DFT results

Crystal; Symmetry; Theory; Result
Ag5Al4; C2/m; r²SCAN; resistivity times mean free path along worst axis 17.0 ×10⁻¹⁶ Ω m²
Y3GaAl2; P-3m1; r²SCAN; resistivity times mean free path along worst axis 23.8 ×10⁻¹⁶ Ω m²
HfZr3Al8; P3m1; r²SCAN; resistivity times mean free path along worst axis 42.3 ×10⁻¹⁶ Ω m²
Hf2TaInC2; P63/mmc; r²SCAN; resistivity times mean free path along worst axis 35.4 ×10⁻¹⁶ Ω m²
NbRhGa2; P4/mmm; r²SCAN; resistivity times mean free path along worst axis 13.2 ×10⁻¹⁶ Ω m²
Ga5Al; Cmmm; r²SCAN; resistivity times mean free path along worst axis 6.69 ×10⁻¹⁶ Ω m²
CaMnCuAs2; I-4m2; r²SCAN; "resistivity times mean free path along worst axis 27.4 ×10⁻¹⁶ Ω m²; spin polarisation of current 100 %"
Ca3Au3Sn; C2/m; r²SCAN; resistivity times mean free path along worst axis 55.4 ×10⁻¹⁶ Ω m²